First-principles data

an N vacancy near the interface of Si3N4 on the polar faces of GaN, 1.4 Å into the amorphous Si3N4 from interface 2, the N face, (000-1), of GaN against Si3N4, at a site bonded to 3 Si by r2SCAN meta-GGA (remark: one site in one model; one charge is only metastable; the same calculation in HSE06 missed its lab check) => E$_{t}$ − E$_{v}$ (+1/0), GaN 2.63 eV
single adatom of W on the Ru(0001) substrate capped with one pseudomorphic Mo layer by RPBE (remark: the same calculation in r2SCAN+rVV10 missed its lab check on metal adatoms; the added element's arrangement is assumed) => E$_{ads}$ (vs. isolated atom, negative = bound) -6.153 eV
bare TiN(100), reaction Ru(tmm)(CO)3 → Ru(tmm)(CO)2* + CO* (Ru(tmm)(CO)3 = tricarbonyl(trimethylenemethane)ruthenium) at a full inhibitor layer of thiophene (bound by thiophene → C4H3S* + ½ H2; 3.9 per nm²), 1.78 nm² cell by optB88-vdW//r2SCAN+rVV10 (remark: not checked against measurements; from a constrained structure, not a true saddle; its electronic state is in doubt; the top may be a constrained point on the way into the layer) => E$_{TS}$ − E(separated reactants) 0.94 eV, activation barrier from the adsorbed state 1.80 eV, transition-state energy difference between the inhibited and uninhibited surfaces (inhibited − uninhibited, each at its best site) 1.51 eV
aqueous cleavage of the Si-N bond of Si(SiH3)2(NH2)-NHSiH3 (a cluster model of silicon-rich nitride) by acid hydrolysis with H3O⁺, 3 further explicit waters, etchant at 1 mol/L, associative path by PBE0-D3(BJ)/SMD//B3LYP-D4 (remark: this method missed its lab check) => relative Gibbs energy of the pre-reactive complex (25 °C, separated reactants as zero) -11.1 kJ/mol, ΔG‡(TS1) vs. separated reactants (Si–O formation + H transfer, 25 °C) 9.3 kJ/mol, G$_{rel}$ of the 1st intermediate (adduct, T = 25 °C, referenced to separated reactants) 7.9 kJ/mol, G(TS2, 2 H transfers) − G(separated reactants) at 25 °C 17.0 kJ/mol, Gibbs free energy of the second intermediate (adduct) relative to the separated reactants at 25 °C -27.1 kJ/mol, free energy of the product complex with respect to the isolated reactants at 25 °C -27.2 kJ/mol
(0001) LaF$_{3}$, reaction La(TMEDA)* + 3 F* → La vacancy + LaF3(TMEDA)(g) (TMEDA = tetramethylethylenediamine) at a top La atom (originally bonded to 9 F), 1.33 nm² cell by ωB97M-V//r2SCAN+rVV10 (remark: not checked against measurements) => E$_{des}$(etch product) 6.10 eV
bare Pt(111), one impact of a neutral 4 eV Xe atom, incident at 45° from the normal, on a line that passes 1.61 Å from Pt at the top and 1.20 Å from Pt at the top, slab at 0 K by r2SCAN molecular dynamics (remark: not checked against measurements; one trajectory, not a mean) => final kinetic energy of the scattered Xe atom 2.54 eV, E$_{f}$/E$_{i}$ of the scattered Xe 63.5 %, angle between the outgoing direction of the reflected Xe and the surface normal 62 deg, total scattering angle of reflected Xe with respect to the incident beam direction 73 deg
Mo$_{2}$N(001) slab (β phase, Mo/N termination) with CH$_{2}$N adsorbed by RPBE//rev-vdW-DF2 (remark: the same calculation in rev-vdW-DF2 missed its lab check) => ΔE$_{f}$ (vs. CH$_{4}$(g), NH$_{3}$(g), H$_{2}$(g)) 1.23 eV
hydroxylated monoclinic ZrO$_{2}$($\bar{1}$11) with 4.5 bridging OH nm⁻², reaction O-H* + Ru(EtCp)2 → O-Ru(EtCp)* + EtCpH (Ru(EtCp)2 = bis(ethylcyclopentadienyl)ruthenium) at a full inhibitor layer of butylphosphonic acid (bound by BuPO3H2 + OH* → PC4H10O3* + H2O; 4.5 per nm²), less one molecule per cell,, 1.33 nm² cell, gas at 10 Pa by transition-state theory on ωB97M-V//r2SCAN+rVV10 (remark: not checked against measurements; from a constrained structure, not a true saddle; the reference layer relaxed to a lower form; with estimated vibrations) => lg(k/s⁻¹) for the reaction starting from the adsorbed state, 250 °C -41.1
clean Si(111)-2×2 with adatoms, band of the wag of BH2 bonded to Si (one mode per cell) at the reacting site after the step BH3(g) → BH2* + H* (at an adatom and the nearest rest atom (bare Si and bare Si)), 1.5 nm² cell by rev-vdW-DF2 (remark: not checked against measurements; the product may have lower forms) => per-cell infrared absorption intensity for light polarized normal to the surface 2.7 km/mol
Si-O scission by HF$_{2}$⁻ (aqueous, HSQ cluster model SiH$_{2}$(OH)-OSiH$_{3}$), 3 further explicit waters, etchant at 1 mol/L, associative path by DLPNO-CCSD(T)/CBS//B3LYP-D4 plus ωB97M-V/SMD solvation (remark: this method missed its lab check) => Gibbs free energy barrier at 25 °C (largest rise from the reactants or any preceding minimum) 45.8 kJ/mol, base-10 logarithm of the per-bond Eyring rate in s⁻¹ at 25 °C and an etchant concentration of 1 mol L⁻¹ 4.8
gas-phase ion-pair formation e⁻ + AlMe2(StBu) → AlMe(StBu)⁺ + CH3⁻ + e⁻ by ωB97M-V//ωB97X-D3(BJ) (remark: not checked against measurements) => reaction threshold energy from thermochemistry at 0 K 9.39 eV
a free-standing (111) film of 5 cation layers cut from polar orthorhombic (Pca21) HfO2, polar axis c, with 3 HCl taken up on each face per 45 Å² cell by r2SCAN+rVV10 (remark: the same calculation in HSE06 missed its lab check; sensitive to the arrangement of H; the k-mesh can miss a band edge) => IP (bulk VBM, P⁺ surface) 7.52 eV, E$_{vac}$ − E$_{VBM}$(bulk) at the negative polar surface 9.21 eV
N in place of one Ta atom 3.7 Å below the N-terminated ε-TaN(10-11) surface, N relaxes off the site by BEEF-vdW on rescaled rev-vdW-DF2 geometries (remark: the same calculation in rev-vdW-DF2 missed its lab check on pure metals; metastable, as a structure with a displaced host atom lies over 1 eV lower) => N-on-Ta defect formation energy E$_{f}$ (chemical potentials: gas-phase NH$_{3}$ − 3/2 H$_{2}$ for N, elemental solid for Ta) 6.52 eV
clean W(110) surface, reaction HfCpCl3 → Hf(C5H5)Cl2* + Cl* (HfCpCl3 = trichloro(cyclopentadienyl)hafnium) at a full inhibitor layer of butanethiol (bound by BuSH → C4H9* + S* + ½ H2; 2.7 per nm²), less one molecule per cell,, 1.48 nm² cell, gas at 10 Pa by transition-state theory on rev-vdW-DF2//r2SCAN+rVV10 (remark: not checked against measurements; with estimated vibrations) => Arrhenius activation energy at 250 °C, relative to the adsorbed state 0.36 eV, lg(k/s⁻¹) for the reaction starting from the adsorbed state, 250 °C 9.7, log10 of the rate constant of the reverse reaction in s⁻¹ at 250 °C 9.0, log₁₀ of the forward reaction rate per surface site (s⁻¹) at 250 °C, back reaction ignored 4.1
3C-SiC, point defect $\mathrm{Fe_{C}}$, charge +2, 2 unpaired electrons, Fe relaxed off the site, like an interstitial beside a vacancy, no free-carrier scattering by HSE06 (partly with r2SCAN force constants) + T-matrix and Boltzmann transport (remark: the same calculation in r2SCAN missed its lab check on dopants that give free carriers; the defect's scattering is probably a little low; leaves out scattering by the defect's spin or reorientation; may not be converged in the phonon mesh; from a small supercell, whose images affect the defect strongly) => lattice contribution to the thermal conductivity at 300 K with 1 × 10¹⁷ defects per cm³ 538 W m-1 K-1, phononic thermal conductivity at 300 K with 1 × 10¹⁸ defects per cubic centimeter 509 W m-1 K-1, lattice heat conductivity for 1 × 10¹⁹ defects per cubic centimeter at 300 K 385 W m-1 K-1, phonon thermal conductivity at 300 K and a defect density of 1 × 10²⁰ cm⁻³ 198 W m-1 K-1
polar o-ZrO$_{2}$ with 6.25% of the cations replaced by Al, placed by filling adjacent cation planes normal to its b axis in turn, and 1.56% of the O sites vacant for compensation, stress-free, Zr30Al2O63 cell by r2SCAN+rVV10 => average clamped static dielectric constant 26.9, ε$_{a}$ at fixed strain (static, long axis) 20.1, static dielectric tensor component ε$_{22}$ at constant strain 27.8, ε$_{cc}$(0) at fixed strain, c being the polar axis 32.9
Cu(100), with half a layer of Cl in fourfold hollows (c(2×2)), reaction Cl* + BuSH → SBu* + HCl (BuSH = butanethiol), 1.01 nm² cell by rev-vdW-DF2//r2SCAN+rVV10 (remark: r2SCAN+rVV10 missed its lab check on barriers) => activation barrier from the adsorbed state 1.16 eV, E$_{TS}$ − E(separated reactants) 0.77 eV
Mg-doped antipolar orthorhombic Pbca ZrO$_{2}$ with 3.12% Mg on the cation sites and 1.56% charge-compensating O vacancies on the O sites, clamped to the polar phase's (111) plane at +2% biaxial strain, in its own lowest orientation, one quasi-random Zr31MgO63 cell by HSE06 on r2SCAN+rVV10 geometries (remark: not checked against measurements) => total energy relative to the ferroelectric orthorhombic (Pca2_1) film 10.1 meV per formula unit
Mo(110)-(2×1)-O (θ = 1/2, 3-fold hollow sites), Cl atom (bonded to Mo, and to 2 Mo of the surface; one of 2 alike) of intact adsorbed MoCl5, coverage 0.89 per nm² by r2SCAN+rVV10 (remark: partly dissociated, with a bond stretched by over 18%; at best metastable, as a reacted form is lower) => Cl–Mo bond length 2.66 Å, length of the shortest bond from chlorine to surface molybdenum 2.53 Å, longest Cl–Mo bond length to the surface 2.60 Å, vertical offset Δz from the highest non-H atom of the pre-adsorption surface 1.0 Å
C vacancy near the interface of SiO2 on 4H-SiC(11-20), 0.8 Å into the 4H-SiC from interface 2, at a site bonded to 1 O + 3 Si by TASK (remark: one site in one model; not converged with the cell's size; a charge may be bound only by the small cell; an unsure charge correction; the same calculation in HSE06 missed its lab check) => spacing of the (q/q−1) and (q+1/q) charge transition levels, U_eff = ε(q/q−1) − ε(q+1/q), at q = -3 2.82 eV
the third intermediate in the aqueous cleavage of the Si-N bond of Si(CH3)(NH2)2-NHSiH3 (a cluster model of SiCN) by H3PO4, 3 further explicit waters, etchant at 1 mol/L, associative path; at this point: adduct by ωB97M-V/SMD//B3LYP-D4 => WBI of the Si–N bond to the leaving group 0.45, net atomic charge of the silicon centre from intrinsic atomic orbitals 1.68 e, IAO charge on the leaving N -0.94 e, WBI of the newly formed Si–O bond 0.75
Pca2₁ HfO$_{2}$ with 6.25% Si on the cation sites, (001) film at -3% biaxial strain, one quasi-random Hf30Si2O64 cell by r2SCAN+rVV10 (remark: not checked against measurements) => a 5.112 Å, b-axis lattice parameter 4.838 Å, unit-cell edge c 5.133 Å
polar orthorhombic (Pca21) Hf0.5Zr0.5O2 with Y on 6.25% of the cation sites, Ge on 3.12% of the cation sites and compensating vacancies on 1.56% of the O sites, stress-free, one quasi-random Zr15Hf14Y2GeO63 cell, lowest unconstrained path found for polarization reversal in 32 formula units by HSE06 on r2SCAN+rVV10 geometries (remark: not checked against measurements) => polarization reversal barrier 28.7 meV per formula unit
NH$_{3}$⁺ + AgCl + 2e⁻ fragmentation channel of gas-phase AgCl(NH$_{3}$) under electron impact by PBE0-D3(BJ)//ωB97X-D3(BJ) (remark: not checked against measurements) => reaction threshold energy from thermochemistry at 0 K 11.28 eV
Heusler AlTiCu$_{2}$ by GGA-PBEsol (remark: not checked against measurements) => specific Sharvin conductance, (001) plane 0.613 ×10¹⁵ S/m², specific Sharvin conductance, (110) plane 0.654 ×10¹⁵ S/m², specific Sharvin conductance, (111) plane 0.697 ×10¹⁵ S/m², direction-averaged specific Sharvin conductance 0.661 ×10¹⁵ S/m²
amorphous In-Ga-Zn-O (In:Ga:Zn = 1:1:2), Ga atom (neighbours O at 1.83, 1.85 and 1.86 Å; H at 1.63 Å; nearest metal Ga at 3.02 Å; 1.63 Å from the defect) at an O vacancy holding two H (charge +1; as two H on metals; the missing O was bonded to 1 Ga and 2 Zn; nearest metals Ga at 1.9 Å, Zn at 2.0 Å, Zn at 2.2 Å, Zn at 3.2 Å and Ga at 3.3 Å) by r2SCAN meta-GGA (remark: a learned potential made the glass; the structure isn't a minimum in HSE06; this form is never the stable one in HSE06) => s-projected atomic spin population (PAW sphere) 0.002 electrons, n$_{p}$↑ − n$_{p}$↓ within the atomic PAW sphere 0.006 electrons, d-projected spin population within the atomic PAW sphere 0.002 electrons
symmetrical tilt grain boundary (11$\bar{2}$3)[1$\bar{1}$00] in hcp titanium by r2SCAN meta-GGA (remark: not checked against measurements; r2SCAN puts another bulk phase lower; the work of separation may be too high; may not be converged; may depend on the cell's size; the boundary is a wide layer) => work of separation per unit area 3.63 J/m²
gas-phase EI fragmentation pathway GeClI$_{3}$ + e⁻ → GeClI$_{2}$ + I⁺ + 2e⁻ by r2SCAN-D4//ωB97X-D3(BJ) (remark: not checked against measurements) => reaction threshold energy from thermochemistry at 0 K 12.62 eV
α-cristobalite SiO$_{2}$(101) slab carrying 4.9 NH$_{2}$ per nm² of surface, surface N atom (bonded to 2 H and Si, and to Hf of the adsorbate; donating an H bond to N; 0.4 Å below the adsorbate-free surface's top heavy atom) beside the adsorbed product of the step N-H* + Hf(NEtMe)4 → N-Hf(NEtMe)3* + HNEtMe, coverage 0.61 per nm² by HSE06 ΔSCF on r2SCAN+rVV10 geometries (remark: its lab check passed, but had no case like this; one of several forms of this termination; the surface is metastable, as it has a lower form; the product may have lower forms) => N 1s binding energy (referenced to the vacuum level of the adsorbate-free surface, calibrated to one measured line) 403.36 eV
intermediate of the aqueous Si(CH$_{2}$SiH$_{3}$)(OH)$_{2}$-NHSiH$_{3}$ + HF$_{2}$⁻ reaction (Si–N cleavage, SiCN cluster model), 3 further explicit waters, etchant at 1 mol/L, associative path; at this point: adduct by ωB97M-V/SMD//B3LYP-D4 => WBI of the Si–N bond to the leaving group 0.40, net atomic charge of the silicon centre from intrinsic atomic orbitals 1.80 e, IAO charge on the leaving N -0.95 e, WBI of the newly formed Si–F bond 0.50
amorphous In-Ga-Zn-O (In:Ga:Zn = 4:2:3), Zn atom (bonded to 4 O at 1.92 to 2.08 Å), defect-free, quenched sample 1 by LAK on r2SCAN geometries (remark: such values missed their lab check; a learned potential made the glass; the sign means little, as η is near 1) => ⁶⁷Zn quadrupolar coupling constant C_Q 21.0 MHz
aqueous conversion of [Ga(H2P2O7)(H2O)4]⁺ (octahedral, singlet, ligand bound by 2 phosphoryl O, protonated at phosphoryl O ×2) to [Ga(H2P2O7)(H2O)5]⁺ (octahedral, singlet, ligand bound by 1 phosphoryl O, protonated at phosphoryl O ×2), balanced by liquid water; ligand, in any protonation state: pyrophosphate by LC-ωPBE-D3(BJ)/SMD//B3LYP-D4 with no outer waters (remark: not checked against measurements) => ΔG⦵ at 25 °C 14.4 kJ/mol